{"formula": "ScGaO3", "sg": "P63cm", "xc": "r2SCAN", "average on-site IFC (Sc) [N/m]": 232, "average on-site IFC (Ga) [N/m]": 320, "average on-site IFC (O) [N/m]": 221}
{"formula": "Mg2VN3", "sg": "Cmc21", "xc": "r2SCAN", "average on-site IFC (Mg) [N/m]": 160, "average on-site IFC (V) [N/m]": 587, "average on-site IFC (N) [N/m]": 276}